Computed values

We ran PBE on intermetallic Mn6ZnSn6 (space group P6/mmm) and found that its average volume per atom is 18 Å3/atom.
We ran PBE on ThMn12-type TbTiFe11 (space group Imm2) and found that its E_form is -0.1 eV atom⁻¹.
We ran PBEsol on Mg1 Pb2 S2 Se1 (space group P3m1) and found that its direction-averaged hole mass mh (harmonic mean) is 0.665 m_0.
We ran HSE06 on Ni2SbBr (space group P-4m2) and found that its theoretical direct gap Eg,dir is 1.143 eV.
When S7 Se1 W4 (space group P3m1) (+2.4% biaxial strain in the (0001) plane) is calculated with PBE+D3(BJ), the strain along the (0001) plane normal is -0.761 %.
We ran PBEsol on LaLuO3 (space group P3m1) (remark: without LO-TO splitting) and found that its top zone-centre optical mode is 517 cm^-1.
When platinum antimonide (Pt3Sb) (space group I4/mmm) (+2.25% shear strain between [100] and [001]) is calculated with PBEsol (remark: doubtful), the electronic DOS in a window of about ±0.2 eV centered on the Fermi energy is 0.180 states/eV per atom.
When intermetallic Fe2Ga (space group Cmmm) is calculated with MS2, the theoretical band-gap energy is 0.0 eV.